Computed values

barium cobalt arsenate (BaCo2(AsO4)2) (R-3) | r²SCAN+U and HSE06 | electronic contribution to the dielectric constant: 3.32 | ionic part of the relative permittivity: 7.36 | real part of the refractive index: 1.82 | optical birefringence: 0.051 | sub-bandgap reflectance: 0.085 | clamped-ion polarisability: 17.8 Å³ per formula unit